DFT results

[r²SCAN] MgW2N4 [Pnnm, orthorhombic], (210) surface: γ_surf = 1.05 J m⁻²
[r²SCAN] RePt [P6_3/mmc, hexagonal]: net spin moment = 0.00 μB/atom
[r²SCAN] Lu5Pd2Cu [I4/mcm], (102) surface: γ_surf = 1.17 J m⁻²
[r²SCAN] SrTh2Zr6N9 [C2/m]: density = 8.34 g/cm^3, formation energy with respect to competing phases = 56 meV atom⁻¹, crystal binding energy relative to isolated atoms = 6.83 eV/atom, DOS at EF = 0.31 per eV per atom
[r2SCAN+rVV10] Ti2ON2 [P1, triclinic]: shear modulus of elasticity = 116 GPa, elastic modulus = 299 GPa
[r2SCAN+rVV10] Sc4SbAs3 [Pm-3m], interstitial H (remark: in a cell of 8 atoms): binding energy Eb of one inserted H atom = -1.09 eV, excess volume of the cell with one added H atom over the pristine cell = 2.1 Å³
[r²SCAN] MgCoGaO4 [Imma, orthorhombic]: V/N = 9.9 Å^3/atom
[r²SCAN] Y6Ge17 [P-62m]: net spin moment = 0.00 μB/atom